DFT results

Task: estimate the r²SCAN result for Mn replacing Ni (Mn_Ni) (next to 6 Co, 4 Cr and 2 Ni) in Cr2Co3Ni3 in Pmmm (1 in 12).
Answer: max. atomic spin moment ms 3.000 Bohr magnetons

Q: What does GGA-PBEsol give for a (100) slab of FeCoPd2 in I4/mmm (7.5 Å film) (remark: doubtful: the result may have an error that comes from the set-up or the analysis)?
A: The max. atomic spin moment ms is 3.173 Bohr magnetons.

Q: What does HISS give for a (001) slab of CuMnBiSe3 in P2_1/m (16.5 Å film) (remark: not the ground state)?
A: The max. atomic spin moment ms is 4.633 Bohr magnetons.

Q: What does r²SCAN give for the (010) surface of Sc2MnNiO6 in P21/c (10.7 Å film) (remark: not the ground state)?
A: The max. atomic spin moment ms is 2.684 Bohr magnetons.

Q: What does HSE give for Sn replacing Ti (Sn_Ti) (site 2 of 2) in Ti4MnSe8 in R-3m (1 in 16)?
A: The max. atomic spin moment ms is 4.577 Bohr magnetons.

Task: estimate the HSEsol result for SrAgCrTe3 in P2_1/m.
Answer: max. atomic spin moment ms 3.432 Bohr magnetons

Q: What does r²SCAN give for a thin film exposing the (11-20) face of RbRuF6 (about 8 Å thick, with Br for the outermost F)?
A: The max. atomic spin moment ms is 1.719 Bohr magnetons.

Task: estimate the GGA-PBEsol result for LiMnCl3 in R-3.
Answer: max. atomic spin moment ms 4.417 Bohr magnetons